Within r2SCAN, AgAl3P2Se2 (space group P-4m2, tetragonal) (remark: doubtful) is found to have a lattice thermal conductivity (κxx + κyy + κzz)/3 at 300 K of 2.920 W/(m K), a lattice thermal conductivity perpendicular to the c axis at 300 K of 3.970 W/(m K), a κL along the c axis at 300 K of 0.820 W/(m K) and an average κL at 300 K (isotopically pure) of 2.946 W/(m K).